First-principles data

Q: What does HSE06 hybrid DFT give for La at the Si position in 4H-SiC (P6<sub>3</sub>mc) (2a site, CN = 4 (C), d<sub>avg</sub> = 1.88 Å)?
A: The nearest-neighbor La-C distance (charge state -1) is 2.30 Å and the displacement of La from the lattice site in charge state -1 is 0.03 Å.